DFT results

LDA gives a (100)-oriented surface of magnesium zinc oxide Mg3ZnO4 [I4/mmm, tetragonal] (slab thickness = 8.5 Å) (remark: doubtful: it includes the strain energy of another functional's geometry) a surface energy γ of 1.35 J m⁻².

r2SCAN predicts that the HfTiGeSi3 (100) surface [C2, monoclinic] (slab thickness = 4.3 Å) has a surface energy γ of 1.41 J m⁻².

optB88-vdW gives the orthorhombic platinum silicide (010) surface [Pnma, orthorhombic] (slab thickness = 3.6 Å) (remark: doubtful: it includes the strain energy of another functional's geometry) a surface energy γ of 1.18 J m⁻².

PBEsol gives the (100) surface of GaAl2P2N [Imm2] (7.2 Å film) a surface energy γ of 0.95 J m⁻².

MACE-MPA-0 (machine-learned potential) gives a (100)-oriented surface of strontium copper cobalt nitride Sr4CuCoN4 [C2/m, monoclinic] (slab thickness = 18.6 Å) a surface energy γ of 0.58 J m⁻².

PBE predicts that the trinickel disulfide (0001) surface [R32, rhombohedral] (slab thickness = 7.0 Å) (remark: doubtful: it includes the strain energy of another functional's geometry) has a surface energy γ of 1.19 J m⁻².

PBEsol gives the Ga3PSb2 (100) surface [Imm2, orthorhombic] (slab thickness = 8.3 Å) a surface energy γ of 0.59 J m⁻².

optB88-vdW predicts that a (110)-oriented surface of titanium platinum silicide TiPtSi [F-43m, cubic] (slab thickness = 8.3 Å) (remark: doubtful: it includes the strain energy of another functional's geometry) has a surface energy γ of 2.32 J m⁻².